{"compound": "Pt2AuAg8", "space_group": "C2/m", "system": "(100)-oriented surface, 7.0 Å film", "method": "r²SCAN", "remark": "doubtful", "DOS near EF (about ±0.2 eV) [states/eV per atom]": 0.314}
{"compound": "K2NbCl2Br4", "space_group": "C2/m", "system": "(001)-oriented surface, 11.8 Å film", "method": "r²SCAN", "DOS near EF (about ±0.2 eV) [states/eV per atom]": 1.113}
{"compound": "Ru4Rh3Ni", "space_group": "P-6m2", "system": "(11-20)-oriented surface, 6.7 Å film", "method": "r²SCAN+rVV10", "DOS near EF (about ±0.2 eV) [states/eV per atom]": 1.169, "electron spin polarization in an energy window around EF [%]": -7.28, "highest spin magnetic moment among all atomic sites [Bohr magnetons]": 1.085}
{"compound": "Mn3B4", "space_group": "Immm", "system": "(100) surface, 5.8 Å film", "method": "PBEsol", "DOS near EF (about ±0.2 eV) [states/eV per atom]": 0.593, "electron spin polarization in an energy window around EF [%]": 6.82, "highest spin magnetic moment among all atomic sites [Bohr magnetons]": 2.972}
{"compound": "Co5Ga4Ge", "space_group": "P4/mmm", "method": "HSE06", "DOS near EF (about ±0.2 eV) [states/eV per atom]": 0.295, "electron spin polarization in an energy window around EF [%]": -12.81, "highest spin magnetic moment among all atomic sites [Bohr magnetons]": 1.111}
{"compound": "HfSbTe4", "space_group": "C2/m", "system": "2D sheet, 2 layers", "method": "vdW-DF3-opt2", "DOS near EF (about ±0.2 eV) [states/eV per atom]": 0.410}
{"compound": "half-Heusler ZrNiBi", "system": "(110)-oriented surface, 8.8 Å film", "method": "HSE06", "DOS near EF (about ±0.2 eV) [states/eV per atom]": 0.364}
{"compound": "SrCaZn2Sn2", "space_group": "P3m1", "system": "(11-20)-oriented surface, 9.3 Å film", "method": "vdW-DF2", "DOS near EF (about ±0.2 eV) [states/eV per atom]": 0.172}
{"compound": "Sc4SiPS2", "space_group": "I-4m2", "system": "(100)-oriented surface, 10.5 Å film", "method": "HISS", "remark": "doubtful", "DOS near EF (about ±0.2 eV) [states/eV per atom]": 0.204}
{"compound": "SrMgAg2Ga2", "system": "(10-10) thin film, about 12 Å thick", "method": "PBEsol", "remark": "doubtful", "DOS near EF (about ±0.2 eV) [states/eV per atom]": 0.534}
{"compound": "IrRhNi2Al4", "space_group": "P4/mmm", "system": "(110)-oriented surface, 4.1 Å film", "method": "HSE06", "remark": "doubtful", "DOS near EF (about ±0.2 eV) [states/eV per atom]": 0.386}
{"compound": "titanous chloride", "space_group": "C2/c", "system": "2D sheet, 2 layers", "method": "rVV10", "DOS near EF (about ±0.2 eV) [states/eV per atom]": 0.329, "electron spin polarization in an energy window around EF [%]": 99.76, "highest spin magnetic moment among all atomic sites [Bohr magnetons]": 0.803}